DFT results

* LiAgHgO2 (Cc, #9): DFT (r2SCAN) calculated bandgap energy 0.92 eV
* Ba3BiO3Br3 (R3m): HSEsol calculated bandgap energy 5.28 eV
* cotunnite-type CaH2 (Pnma): GW (G0W0 from HSE06) calculated bandgap energy 5.39 eV
* Na2ZnO2 (C2/c, #15): r2SCAN+U calculated bandgap energy 2.01 eV
* NaLaNb2O7 (I-4m2, #119): DFT (r2SCAN) calculated bandgap energy 2.07 eV
* MnSn2F6 (P21/c): r2SCAN+U calculated bandgap energy 3.44 eV
* MnCrTeI (P-3m1, #164): r2SCAN+rVV10 calculated bandgap energy 0.90 eV
* NaCuZnTe2 (I-4m2, #119): hybrid DFT (HSE06) calculated bandgap energy 1.47 eV
* La2Mn2SiO7 (P-421m): hybrid DFT (HSE06) calculated bandgap energy 3.96 eV
* RbPbSb (P-4m2): hybrid DFT (HSE06) calculated bandgap energy 0.68 eV
* RbCa2InBr6 (Pmn21): hybrid DFT (HSE06) calculated bandgap energy 4.25 eV
* zinc telluride (P6_422, #181): hybrid DFT (HSE06) calculated bandgap energy 1.44 eV; vs experimental value: ZnTe (zinc blende, F-43m): band gap = 2.25 eV
* SrHg2F6 (P-6, #174): r2SCAN+rVV10 calculated bandgap energy 2.60 eV
* LiLuO2 (Cm): DFT (r2SCAN) calculated bandgap energy 4.83 eV
* lanthanum oxide hydroxide (P2_1/m, #11): hybrid DFT (HSE06) calculated bandgap energy 5.43 eV
* chalcopyrite silver gallium telluride: HSE06 with spin-orbit coupling calculated bandgap energy 1.02 eV; vs experimental value: band gap = 1.32 eV (chalcopyrite, 298 K, direct)